InN4Sc2Y (space group Pmmm, No. 47) | vdW-DF-cx (remark: doubtful: it includes the strain energy of another functional's geometry) | ΔH_f -1.5 eV per atom
PtSr4 (space group P2/m, No. 10) | r²SCAN | mean density of states in a window of roughly ±0.2 eV centred on E_F 0.678 states/eV per atom | G_Hill 7.83 GPa | VRH Young's modulus 20.14 GPa | Poisson's ratio (Hill) 0.286 | longitudinal acoustic velocity (polycrystalline average) 2.582 km/s | aggregate shear-wave velocity V_S 1.414 km/s
CsH2I (space group Pmmn, No. 59) | WC (remark: doubtful) | harmonic mean of the directional hole effective masses 1.532 mₑ
ScAg2Ga2 (space group I4/mmm) | PET-MAD-S 1.6 (machine-learned potential) (remark: doubtful: the cell is unstable against strain in DFT) | C11 75.87 GPa | C12 110.7 GPa | C13 68.88 GPa | C33 142.1 GPa | C44 35.82 GPa
Al2Pd (space group P-62m, No. 189) | HSE03 | V/N 15 Å^3/atom
AuNiO2 (space group R-3m) | LDA | mean density of states in a window of roughly ±0.4 eV centred on E_F 0.656 states/eV per atom | spin polarization ratio near the Fermi energy 27.62 % | maximum spin magnetic moment on a single atom 0.468 μ_B
Rb2PdF2I2 (space group Pmm2) | TM | electron effective mass m* 0.80 mₑ
CsWBr6 (space group R-3m), +4.5% biaxial strain in the (0001) plane, other dimensions held | SevenNet-l3i5 (machine-learned potential) (remark: without LO-TO splitting) | highest phonon wavenumber at q = 0 (without LO–TO splitting) 208 cm^-1
AlCdIr2 (space group Cmmm, No. 65) | rev-vdW-DF2 | mean density of states in a window of roughly ±0.4 eV centred on E_F 0.463 states/eV per atom
AuGa2La (space group R-3m, No. 166), +3% (0001) biaxial strain | HSE06 | computed energy band gap 0.0 eV
CoRhTa (space group P6_3/mmc, No. 194), +3% biaxial (0001) strain at constant perpendicular cell length | r²SCAN | average nearest-neighbour interatomic distance 2.558 Å | distance from rhodium to the closest atom in its first coordination shell 2.643 Å | maximum distance from Rh to its first-shell neighbors 2.841 Å
silver aluminium selenide (space group P3m1, No. 156), +1.5% strain applied along the [1-100] axis | GLLB-SC | computed energy band gap 2.0 eV [observed: unstrained AgAlSe2 (chalcopyrite, I-42d): band gap = 2.55 eV]
AlIn2N4Sc (space group Cmmm, No. 65) | HSE06 | computed min. direct gap 2.224 eV
Cd2MgSTe2 (space group P3m1) | SCAN | computed energy band gap 0.8 eV
In2N4ScY (space group R3m, No. 160) | PET-OMat-S (machine-learned potential) | lowest zone-center optical phonon frequency (negative if imaginary) 83.40 cm^-1
IrTa (space group Pnma, No. 62) | WC | mean density of states in a window of roughly ±0.2 eV centred on E_F 0.469 states/eV per atom
TiIrMgAl (space group F-43m), on the lattice of TiIrZnAl | GW (G0W0 from r²SCAN) | computed energy band gap 1.4 eV
LiAuPbTe2 (space group P2/c) | PBEsol | harmonic mean of the directional hole effective masses 0.374 mₑ | G_Hill 9.64 GPa | VRH Young's modulus 25.97 GPa | Γ-point frequency of the computational cell's topmost phonon branch 252.1 cm^-1 | Poisson's ratio (Hill) 0.347 | longitudinal acoustic velocity (polycrystalline average) 2.296 km/s
GeNb3Si3W (space group Pm, No. 6) | BEEF-vdW | mean density of states in a window of roughly ±0.2 eV centred on E_F 0.486 states/eV per atom
HfInRhRu (space group F-43m, No. 216) | SG4 | mean density of states in a window of roughly ±0.2 eV centred on E_F 0.120 states/eV per atom | Drude ħω_p (rms average over x, y and z) 2.263 eV | direction-averaged ρλ 55.87 10⁻¹⁶ Ω m²
Al2Se2Te (space group I4_1md, No. 109), pressure: 2 GPa | PBEsol | lowest zone-center optical phonon frequency (negative if imaginary) 49.85 cm^-1 | mean phonon thermal conductivity κ_ph at a temperature of 300 K 2.322 W/m-K | κ_ph(300 K) perpendicular to the c axis 2.316 W/m-K | lattice thermal conductivity parallel to c (300 K) 2.334 W/m-K | mean κ_lat of the monoisotopic crystal at T = 300 K 2.363 W/m-K
KAgSnCl6 (space group P312) | HSE06 | computed min. direct gap 3.416 eV
AlN2V4Zn (space group P-6m2, No. 187) | r²SCAN | cell parameter a 2.851 Å | cell length c 13.07 Å | D_calc 5.851 g/cm3 | average nearest-neighbour interatomic distance 2.165 Å
Ba2CaSe3 (space group P-3m1) | HSE06 (remark: doubtful: it includes the strain energy of another functional's geometry) | ΔH_f -2.2 eV per atom